DFT results

According to r2SCAN ΔSCF on r2SCAN+rVV10 geometries, a C atom (in a molecule with no bond to the surface; bonded to 3 H and C; one of 2 alike) of intact adsorbed iPrOH on alpha-quartz SiO2(0001) bearing 9.7 geminal silanol groups per square nanometer (surface coverage 0.70 nm⁻²) (remark: its lab check passed, but had no case like this) has a C 1s binding energy (referenced to the vacuum level of the adsorbate-free surface, calibrated to one measured line) of 290.31 eV.

According to HSE06 ΔSCF on r2SCAN+rVV10 geometries, a C atom (bonded to 2 H, O and C; C-O 1.47 Å, C-C 1.50 Å; one of 3 alike) of intact adsorbed Si(OEt)4 on fluorinated (-111) surface of monoclinic HfO2 with 18.3 F atoms per nm² (surface coverage 0.76 nm⁻²) (remark: its lab check passed, but had no case like this; the surface is metastable, as it has a lower form; a bond of the surface opens) has a C 1s binding energy (referenced to the vacuum level of the adsorbate-free surface, calibrated to one measured line) of 293.61 eV.